Calculated properties

formula & space group & functional & result \\
\hline
Ba₂Ru₇O₁₈ & #2 & r²SCAN shifted to the HSE06 gap & refractive index n (λ → ∞) 3.69; ε_inf 13.6; index of refraction n for 589 nm light 3.68; zero-frequency electronic birefringence Δn(0) 0.333; birefringence at a wavelength of 589 nm 1.122; lowest photon energy with direct absorption coefficient α_dir ≥ 1 μm⁻¹ 1.19 eV \\
Zr₂NbIr & #123 & r²SCAN & worst-axis resistivity scaling figure of merit ρ0 × λ 7.75 ×10⁻¹⁶ Ω m² \\
Ba₂Au₃Ga & #25 & r²SCAN & D(EF) with spin-orbit interaction 0.57 per eV per atom \\
V12MoRu3 & P4/mmm & r²SCAN & average Bader charge of V 0.49 e; average Bader charge of Mo -0.89 e; average Bader charge of Ru -1.65 e \\